In experiments on TaSi2 (P6222), a = 4.773, c = 6.552 Å (CrSi2 type). With r²SCAN, we obtain for hexagonal tantalum disilicide (P6₂22) a lattice constant a of 4.782 Å and a lattice constant c of 6.559 Å.
Calculations on the reaction [CHO2]* + Ru(tmm)(CO)3 → [CHO2]Ru(tmm)(CO)2* + CO (Ru(tmm)(CO)3 = tricarbonyl(trimethylenemethane)ruthenium) at a full inhibitor layer of HCOOH (bound by HCOOH + OH* → CHO2* + H2O; 1.4 per nm²), less one molecule per cell, on methylated amorphous SiO₂ with 2.8 Si-CH₃/nm² and 1.4 OH/nm² (model of SiOCH) (1.45 nm² periodic slab model) with rev-vdW-DF2//r2SCAN+rVV10 (remark: not checked against measurements; one patch of a glass that a learned potential made; the slab may have a lower form) yield a reaction energy (from the separated reactants to the adsorbed products) of 0.99 eV and a reaction energy (from the separated reactants to the separated products) of 1.13 eV.
Calculations on the reaction IrF* → Ir* + F* on Ir(211) precovered with 7.3 CO per nm² (periodic surface cell of 1.09 square nanometres) with rev-vdW-DF2 (remark: the layer has a lower arrangement that the search missed) yield a Ir-F distance in the transition state (breaking bond) of 2.68 Å, a magnitude of the transition state's imaginary frequency (rigid slab) of 93 cm-1, a net Bader charge on the adsorbate in the transition state of -0.50 e and a zero-point correction to the forward barrier of -0.01 eV.
With HSE06 on r2SCAN geometries, we obtain for an O atom (bonded to 3 Ga; 2.97 Å from the defect) at interstitial H (charge +1; as a hydroxyl; nearest metals Ga at 2.4 Å, Ga at 2.6 Å, In at 2.6 Å, Ga at 2.8 Å and Ga at 2.9 Å) in amorphous 1:4:1 indium-gallium-zinc oxide (remark: such values missed their lab check; a learned potential made the glass; includes a lasting rearrangement of the glass) a quadrupole coupling C_Q of ¹⁷O of 4.90 MHz.
With r2SCAN+rVV10, we obtain for one N2 molecule in a-SiC:H (42 at.% H, Si₄₀C₄₄H₆₀) (transition state at the bottleneck of one cell, ring of 9 Si and 9 C atoms, centered 1.45 Å from the nearest atom of the unperturbed glass, shortest contact N–H 1.95 Å) (remark: the glass is a bond-switching model) a Bader charge of the molecule of -0.12 e, a bond length in the molecule of 1.120 Å, a largest displacement of an atom of the glass of 1.22 Å and a strain energy of the glass of 0.92 eV.
Calculations on wurtzite AlN with Y on 8.33% of the cation sites ((0001) film at -3% biaxial strain, one quasi-random Al44Y4N48 cell) with r2SCAN+rVV10 (remark: not checked against measurements) yield a longitudinal sound speed along c at open circuit of 10.64 km/s.
With r2SCAN+rVV10//rev-vdW-DF2, we obtain for the dissociation of adsorbed (CH₃)₃CN into adsorbed CH₃C(CH₂)(CH₃)N and H on Mo(111) (remark: not checked against measurements) a reaction energy (each species adsorbed separately) of -0.28 eV.
With LC-ωPBE-D3(BJ)/SMD//B3LYP-D4, we obtain for aqueous-phase silicon–oxygen bond scission by HF₂⁻ in silicon oxynitride modeled as the SiF₃-OSi(NH₂)₃ cluster (1 M etchant, 3 more waters treated explicitly, associative channel) (remark: this method missed its lab check) a Gibbs energy of the fourth transition state relative to the separated reactants (Si-O breaks, 25 °C) of -16.7 kJ/mol, a Gibbs energy of the fourth intermediate relative to the separated reactants (adduct, 25 °C) of -37.9 kJ/mol, a Gibbs energy of the fifth transition state relative to the separated reactants (Si-F forms, 25 °C) of -21.5 kJ/mol, a Gibbs energy of the fifth intermediate relative to the separated reactants (adduct, 25 °C) of -67.1 kJ/mol, a Gibbs energy of the sixth transition state relative to the separated reactants (4 H transfers, 25 °C) of -17.6 kJ/mol and a Gibbs energy of the sixth intermediate relative to the separated reactants (adduct, 25 °C) of -34.6 kJ/mol.
Calculations on an O atom (neighbours Ga at 1.78 Å (which has 4 O), Ga at 1.81 Å (4 O); 3.04 Å from the defect) at an O vacancy holding one H (charge -1; as H on metal; the missing O was bonded to 3 Ga; nearest metals Ga at 1.1 Å, Ga at 1.6 Å, Ga at 2.5 Å, Ga at 3.1 Å and Ga at 3.4 Å) in Ga₂O₃ in the amorphous phase with HSE06 on r2SCAN geometries (remark: such values missed their lab check; a learned potential made the glass; metals trap two of the electrons, and in HSE06 such forms are almost never as stable as charge +1; the sign means little, as η is near 1) yield a quadrupole coupling C_Q of ¹⁷O of 5.46 MHz and a field-gradient asymmetry η of 0.97.
With DD-r2SCAN, we obtain for the complex formed by a substitutional Zn atom and a Li interstitial in silicon-I (lowest-energy configuration for each charge state) a lowest principal value of the elastic dipole (positive if it expands the crystal) (charge -1, Fermi level at the valence band top) of 3.8 eV, a middle principal value of the elastic dipole (positive if it expands the crystal) (charge -1, Fermi level at the valence band top) of 3.8 eV and a highest principal value of the elastic dipole (positive if it expands the crystal) (charge -1, Fermi level at the valence band top) of 5.0 eV.
With r2SCAN-D4//ωB97X-D3(BJ), we obtain for the gas-phase dissociative ionization e⁻ + Co(NH2)(chd) → Co(NH2) + chd⁺ + 2 e⁻ (chd: 1,3-cyclohexadiene) (remark: not checked against measurements; a ground state's spin is unsure) a thermochemical threshold energy at 0 K of 9.99 eV.
Calculations on gaseous ZnEtI (name: ethyliodozinc) with r2SCAN-D4//ωB97X-D3(BJ) (remark: this method's mean absolute error is over its lab check's limit) yield a vertical ionization energy of 9.12 eV.
Calculations on an O vacancy near the interface of SiO2 on 4H-SiC(1-100) (1.2 Å into the amorphous SiO2 from interface 2, at a site bonded to 2 Si) with HSE06 (remark: one site in one model; the defect moves or rebonds away from this site) yield a net spin moment (charge state -1) of 1 μB, a shortest distance across the vacancy, Si-Si (charge state -1) of 2.49 Å and a largest Hirshfeld spin of one atom, on C (charge state -1) of 0.58 μB.
With DD-PBE0 on HSE06 geometries, we obtain for an oxygen divacancy in sinoite (disilicon dinitride oxide) (charge +1, spin 1/2, about Cs symmetry, nucleus: Si with 1 O at 1.63 Å and 3 N at 1.71 to 1.76 Å, 2.94 Å from the atom with the most spin, mean of 2 alike) (remark: this charge is never the stable one) a net spin on the atom (in its Voronoi cell) of 0.004 electrons.
With rev-vdW-DF2, we obtain for CH₃CH₂CHCH(ads) → CH₃CHCHCH(ads) + H(ads) on Si-terminated PtSi(011) (axes b < a < c) (remark: this method missed its lab check) an activation barrier from the adsorbed reactant of 0.73 eV.
Calculations on a Ru substitutional on Ti in rock salt titanium monocarbide with PBEsol (remark: not checked against measurements) yield an isotropic principal value of the elastic dipole (positive if it expands the crystal) of -2.2 eV.
With HSE06 on r2SCAN+rVV10 geometries, we obtain for a 7-layer stack of H-MoTe2 in AbA BcB CaC AbA BcB CaC AbA stacking (stacking listed bottom to top, anions in uppercase) (remark: not checked against measurements) a share of the conduction band minimum on layer 4 from the bottom of 8 %, a share of the conduction band minimum on layer 5 from the bottom of 2 %, a share of the conduction band minimum on layer 6 from the bottom of 0.00 % and a share of the conduction band minimum on layer 7 from the bottom of 0.00 %.
With HSE06 ΔSCF on r2SCAN+rVV10 geometries, we obtain for a Ti atom (bonded to 4 I, and to 2 O of the surface) of intact adsorbed TiI4 on amorphous Al₂O₃ with a surface OH density of 7.2 nm⁻² (at a coverage of 0.90/nm²) (remark: its lab check passed, but had no case like this; one small patch, and a learned potential made the glass; the surface is metastable, as it has a lower form; partly dissociated, with a bond stretched by over 18%; its calibration, in a metal, may not carry over; a bond of the surface opens; less sure for a transition metal in a compound) a core-level Ti 2p3/2 binding energy (from the vacuum level of the adsorbate-free surface, calibrated to one measured line) of 462.07 eV.
With rev-vdW-DF2, we obtain for surface-bound Al(N(CH₃)₂)Br on the (110) facet of Al₃Ti terminated by aluminum atoms a net Bader charge on the adsorbate of -0.65 e, a work function change on adsorption (one adsorbate per 1.4 nm²) of -0.11 eV and a highest harmonic wavenumber of the adsorbate of 2982 cm-1.
With harmonic transition-state theory on RPBE//rev-vdW-DF2, we obtain for the dissociation of adsorbed H₂ into 2 H adatoms on Rh(111) at an acetylacetonate coverage of 2.5 nm⁻² (1.57 nm² cell, acac: acetylacetonate) a log10 of the forward rate constant in s⁻¹ (200 °C) of 13.0, a log10 of the forward rate constant in s⁻¹ (300 °C) of 13.1, a log10 of the forward rate constant in s⁻¹ (400 °C) of 13.1, a log10 of the backward rate constant in s⁻¹ (300 °C, per site at unit coverages) of 8.1 and a log10 of the reaction probability per collision from the gas (300 °C, if the layer doesn't block it) of -1.7.
With r2SCAN on r2SCAN+rVV10 geometries, we obtain for a surface Ni atom (bonded to 6 Al and 4 Ni, and to Br of the adsorbate; 0.2 Å below the adsorbate-free surface's top heavy atom; one of 2 alike) beside reacted SiBr4 (split into Br3Si (on Al and Ni) and Br (on Al and Ni)) on bare (110) face of NiAl (at a coverage of 1.08/nm²) (remark: other products may be lower) a Bader charge of Ni (ground state) of -1.43 e and a Bader charge of Ni (with the core hole, counting its charge) of -0.65 e.
Calculations on the reaction BBB* → B2* + B* on Ru(0001) with rev-vdW-DF2 (remark: not checked against measurements) yield a reaction energy (each species adsorbed separately) of 0.38 eV.
With HISS, we obtain for F interstitial in amorphous In-Ga-Zn-O (In:Ga:Zn = 1:2:1) (fluoride site in the -1 state, F–cation distances 2.05 Å (Zn), 2.14 Å (Zn), 2.38 Å (In), EF at the CB edge, w.r.t. ½F₂) (remark: a learned potential made the glass; not checked against measurements; one site in one model) a formation energy (charge -1) of -3.91 eV.
With r2SCAN+rVV10, we obtain for the reaction Si2H6(g) → SiH3* + SiH3* (dissociative adsorption) at two bonded surface atoms (bare Ge and bare Ge) on otherwise H-terminated Ge(110) (1.36 nm² simulation cell) a zero-point correction to the activation barrier (from the adsorbed state) of -0.04 eV, a zero-point correction to the transition-state energy (relative to the separated reactants) of -0.03 eV, a zero-point correction to the adsorption energy before reaction of 0.01 eV and a zero-point correction to the reaction energy (from the separated reactants to the product) of 0.06 eV.
Calculations on an O atom (bonded to 1 In and 2 Ga; 2.92 Å from the defect) at an O vacancy (charge +2; the missing O was bonded to 1 In and 2 Ga; nearest metals Ga at 1.9 Å, In at 2.5 Å, Ga at 2.7 Å, In at 3.4 Å and Ga at 3.5 Å) in amorphous ternary oxide containing indium and gallium in a mole ratio of 1 to 1 with r²SCAN (remark: such values missed their lab check; a learned potential made the glass; includes a lasting rearrangement of the glass) yield a quadrupole coupling C_Q of ¹⁷O of 4.29 MHz and a field-gradient asymmetry η of 0.23.
Calculations on the reaction Cu(Me-amd)* + H* → Cu* + HMe-amd* on Al-terminated θ-CuAl2(001) (HMe-amd: N,N'-dimethylacetamidine, Me-amd: N,N'-dimethylacetamidinate) with rev-vdW-DF2 (remark: this method missed its lab check; the surface itself rearranges; only an estimate, as no saddle converged) yield an activation barrier from the separately adsorbed reactants of 1.10 eV.
Calculations on Sc-substituted wurtzite AlN (25% cation-site substitution) (film orientation (0001), -2% biaxial strain, Al₃₆Sc₁₂N₄₈ simulation cell, one quasi-random structure) with r2SCAN+rVV10 (remark: this method missed its lab check) yield an optical permittivity perpendicular to c of 4.77 and an optical permittivity along c of 4.98.
Calculations on a free-standing (110) slab, 0.45 nm thick, of tetragonal tungsten disilicide (I4/mmm) (at 300 K, for charge transport in the [1-1-1] direction in a slab of 2 atomic planes) with PBEsol + non-self-consistent spin-orbit coupling on rescaled r2SCAN geometries (remark: not checked against measurements) yield a ballistic conductance per width of 4.52 G₀/nm, a ballistic conductance per cross-sectional area of 0.771 ×10¹⁵ S/m², a ratio to the bulk's ballistic conductance per area of 4.71 and a ratio to the bulk's conductivity (at the same constant relaxation time) of 2.57.
Calculations on a Zn atom (neighbours O at 1.89, 1.95, 1.95 and 2.27 Å; nearest metal Ga at 2.85 Å) in a-InGaZnO₄ at a low density of 5.24 g/cm³ (pristine structure from quench run 7) with r2SCAN ΔSCF (remark: not checked against measurements; a learned potential made the glass) yield a core-level Zn 2p binding-energy shift (relative to its element's mean in the defect-free film) of 0.65 eV.
With a collision-limit estimate on r2SCAN-D4//PBE0-D3(BJ) with Lindemann falloff, we obtain for the gas-phase reaction Ni(tmeda)Cl2 → NiCl2 + tmeda (tmeda: tetramethylethylenediamine) (remark: not checked against measurements) a log10 of an upper bound on the rate constant in s⁻¹ (300 °C, in 100 Pa of N2) of -1.4.
Calculations on bis(ethylcyclopentadienyl)ruthenium adsorbed on a full inhibitor layer of trimethoxy(propyl)silane (bound by Si(nPr)(OMe)3 + H* → SiC5H13O2* + CH4O; 2.5 per nm²), less one molecule per cell, on OH-terminated amorphous HfO₂ (6.7 OH nm⁻²) (1.19 nm² surface unit cell, gas-phase pressure of 10 Pa) with transition-state theory on ωB97M-V//r2SCAN+rVV10 (remark: not checked against measurements; one patch of a glass that a learned potential made; with estimated vibrations) yield a log10 of the equilibrium fractional coverage by the intact molecule, ignoring reactions (250 °C) of -4.1.
With r2SCAN+rVV10, we obtain for a 2-atom Cu cluster on bare NiSi(010), in the setting Pnma, whose b is the shortest axis (putative global minimum, including any reaction with the surface) (remark: this method missed its lab check; may include a change of the surface itself; it reacts with the surface, and a lower structure may well be missing; the thin slab distorts; the surface is metastable, as it has a lower form) a binding energy per atom against isolated adatoms (positive if bound) of 0.00 eV, an energy per atom relative to the bulk metal of -0.12 eV and a binding energy per atom against free atoms (positive if bound) of 4.25 eV.